Task: estimate the r2SCAN+rVV10 result for a Pca2_1 Hf0.5Zr0.5O2 (001) slab in vacuum (8 cation layers) (polar axis c, Hf and Zr in alternate planes, in-plane lattice relaxed, with areas as cut, bare, faces named by its polarization as cut) (remark: not checked against measurements; the film left that phase as it relaxed, and what it became depends on the search).
Answer: average bond length of 2-fold coordinated O at the positive polar surface 1.98 Å, mean Bader charge qB of μ_2-O at the surface on the positive side of the polarization -1.24 e, average bond length of 4-fold coordinated O at the positive polar surface 2.22 Å and mean Bader charge qB of μ_4-O at the surface on the positive side of the polarization -1.37 e

Task: estimate the r2SCAN+rVV10 result for a free-standing (001) film of 6 cation layers cut from tetragonal (P42/nmc) HfO2 (indexed on a 3.6 × 3.6 × 5.2 Å cell, in-plane lattice relaxed, with areas as cut, bare) (remark: not checked against measurements; the film left that phase as it relaxed, and what it became depends on the search).
Answer: ⟨M–O⟩ bond length of 2-coordinated surface O atoms 1.97 Å, mean QTAIM charge of surface O with 2 nearest-neighbour cations -1.24 e, ⟨M–O⟩ bond length of 4-coordinated surface O atoms 2.20 Å and mean QTAIM charge of surface O with 4 nearest-neighbour cations -1.36 e

Q: What does r2SCAN+rVV10 give for a free-standing (001) film of 7 cation layers cut from tetragonal (P42/nmc) ZrO2 (indexed on a 3.6 × 3.6 × 5.2 Å cell, bare) (remark: not checked against measurements)?
A: The ⟨M–O⟩ bond length of 2-coordinated surface O atoms is 2.03 Å, the mean QTAIM charge of surface O with 2 nearest-neighbour cations is -1.27 e, the ⟨M–O⟩ bond length of 4-coordinated surface O atoms is 2.25 Å and the mean QTAIM charge of surface O with 4 nearest-neighbour cations is -1.34 e.